Computed values

- AuIn₂ [Fm3̄m]: PBE+D3(BJ) density of states within about 0.2 eV of the Fermi energy 0.342 states/eV per atom, average band velocity magnitude at E_F 11.54 10⁵ m/s
- Ir₃Mo [P6̄m2]: r2SCAN density of states within about 0.2 eV of the Fermi energy 0.805 states/eV per atom, average band velocity magnitude at E_F 4.898 10⁵ m/s, Drude plasma energy ħω_p averaged over directions 6.756 eV, Drude ħω_p (ab-plane component) 7.476 eV, free-carrier plasma energy in the c direction 5.017 eV, ρ_0λ averaged over transport directions 6.712 10⁻¹⁶ Ω m²
- rock-salt TiB [Fm-3m]: PBE density of states within about 0.2 eV of the Fermi energy 0.595 states/eV per atom, average band velocity magnitude at E_F 5.802 10⁵ m/s
- AlB2-type zirconium diboride [P6/mmm]: r2SCAN density of states within about 0.2 eV of the Fermi energy 0.100 states/eV per atom, Drude plasma energy ħω_p averaged over directions 4.556 eV, Drude ħω_p (ab-plane component) 4.619 eV, free-carrier plasma energy in the c direction 4.429 eV, ρ_0λ averaged over transport directions 22.73 10⁻¹⁶ Ω m², product of resistivity and electron mean free path in the ab plane 22.14 10⁻¹⁶ Ω m²
- HfNiRuSi₂ [I4̄m2]: PBE density of states within about 0.2 eV of the Fermi energy 0.479 states/eV per atom
- B2 CoGa, on the lattice of CoAl: r2SCAN density of states within about 0.2 eV of the Fermi energy 0.502 states/eV per atom, average band velocity magnitude at E_F 4.379 10⁵ m/s, spin polarization around the Fermi energy 50.26 %, modulus of rigidity (Hill average) 62.82 GPa, polycrystalline Young's modulus (Hill) 171.7 GPa, elastic tensor component C11 236.3 GPa
- GeMoW [R3m]: WC density of states within about 0.2 eV of the Fermi energy 0.576 states/eV per atom, average band velocity magnitude at E_F 3.432 10⁵ m/s
- P₂Rh₂Sr [I4/mmm]: vdW-DF-cx density of states within about 0.2 eV of the Fermi energy 0.637 states/eV per atom
- Pt2Al3 [P-3m1]: PBE density of states within about 0.2 eV of the Fermi energy 0.173 states/eV per atom
- 9R Li [R-3m], +2.25% shear strain between [11-20] and [0001]: AM05 density of states within about 0.2 eV of the Fermi energy 0.503 states/eV per atom, average band velocity magnitude at E_F 7.708 10⁵ m/s
- IrO2 [P42/mnm]: r2SCAN density of states within about 0.2 eV of the Fermi energy 0.478 states/eV per atom
- Zr3HfN4 [Cmmm]: PBE density of states within about 0.2 eV of the Fermi energy 0.342 states/eV per atom